Computed values

DFT-r2SCAN run on Ni2Sn2Y (space group P4/nmm), Sn-119 Moessbauer spectrometry finished: average isomer shift relative to CaSnO3 or SnO2 = 1.61 mm/s
DFT-r2SCAN run on BaMg4Sn8 (space group I4/mmm), Sn-119 Moessbauer spectrometry finished: average isomer shift relative to CaSnO3 or SnO2 = 2.67 mm/s
DFT-r2SCAN run on TiNi12Sn3 (space group P4/mmm), 119Sn Mössbauer spectrum finished: average isomer shift relative to CaSnO3 or SnO2 = 1.40 mm/s
DFT-r2SCAN run on Pr5Rh4Sn10 (space group P4/mbm), Sn-119 Moessbauer spectrometry finished: average isomer shift relative to CaSnO3 or SnO2 = 1.93 mm/s
DFT-r2SCAN run on BaPdSn4 (space group Cmcm), Sn-119 Moessbauer spectrometry finished: average isomer shift relative to CaSnO3 or SnO2 = 2.44 mm/s
DFT-r2SCAN run on AlSn4 (space group P2/c), Sn-119 Moessbauer spectrometry finished: average isomer shift relative to CaSnO3 or SnO2 = 2.64 mm/s
DFT-r2SCAN run on La3Mg2Sn4 (space group C2/m), Sn-119 Moessbauer spectrometry finished: average isomer shift relative to CaSnO3 or SnO2 = 1.92 mm/s
DFT-r2SCAN run on Au2Ca6Sn7 (space group C2/m), Sn-119 Moessbauer spectrometry finished: average isomer shift relative to CaSnO3 or SnO2 = 2.05 mm/s
DFT-r2SCAN run on Li2S3Sn (space group C2/c), Sn-119 Moessbauer spectrometry finished: average isomer shift relative to CaSnO3 or SnO2 = 1.04 mm/s
DFT-r2SCAN run on SrCuSn6 (space group P4/mmm), 119Sn Mössbauer spectrum finished: average isomer shift relative to CaSnO3 or SnO2 = 2.65 mm/s
DFT-r2SCAN run on La2PdRh3Sn2 (space group P3m1), Sn-119 Moessbauer spectrometry finished: average isomer shift relative to CaSnO3 or SnO2 = 1.65 mm/s
DFT-r2SCAN run on Sr4GaSn3 (space group Pmm2), 119Sn Mössbauer spectrum finished: average isomer shift relative to CaSnO3 or SnO2 = 1.95 mm/s
DFT-r2SCAN run on Ba2Cu3MgSn4 (space group P-4m2), Sn-119 Moessbauer spectrometry finished: average isomer shift relative to CaSnO3 or SnO2 = 2.03 mm/s
DFT-r2SCAN run on Ca2NiPt4Sn3 (space group P-4m2), Sn-119 Moessbauer spectrometry finished: average isomer shift relative to CaSnO3 or SnO2 = 1.63 mm/s
DFT-r2SCAN run on Sn4Sr5 (space group C2/m), Sn-119 Moessbauer spectrometry finished: average isomer shift relative to CaSnO3 or SnO2 = 1.95 mm/s
DFT-r2SCAN run on Ca3La2Sn4 (space group P21/c), Sn-119 Moessbauer spectrometry finished: average isomer shift relative to CaSnO3 or SnO2 = 1.89 mm/s
DFT-r2SCAN run on Ag2In3Sn4 (space group C2/m), Sn-119 Moessbauer spectrometry finished: average isomer shift relative to CaSnO3 or SnO2 = 2.49 mm/s
DFT-r2SCAN run on RhPt3Sn2 (space group Pmc21), 119Sn Mössbauer spectrum finished: average isomer shift relative to CaSnO3 or SnO2 = 1.36 mm/s
DFT-r2SCAN run on LaSn2Sr (space group Pmc21), Sn-119 Moessbauer spectrometry finished: average isomer shift relative to CaSnO3 or SnO2 = 1.97 mm/s
r2SCAN+rVV10 run on In3Sn4Te8 (space group C2/m), Sn-119 Moessbauer spectrometry finished: average isomer shift relative to CaSnO3 or SnO2 = 3.21 mm/s
DFT-r2SCAN run on Pt5Sn5Ta4 (space group I-4), Sn-119 Moessbauer spectrometry finished: average isomer shift relative to CaSnO3 or SnO2 = 1.50 mm/s
DFT-r2SCAN run on CuSn2 (space group Pnma), Sn-119 Moessbauer spectrometry finished: average isomer shift relative to CaSnO3 or SnO2 = 2.55 mm/s
DFT-r2SCAN run on Ir4Sn3Sr2Zn (space group P-4m2), Sn-119 Moessbauer spectrometry finished: average isomer shift relative to CaSnO3 or SnO2 = 1.56 mm/s
DFT-r2SCAN run on BaMg2Sn4 (space group Immm), Sn-119 Moessbauer spectrometry finished: average isomer shift relative to CaSnO3 or SnO2 = 2.25 mm/s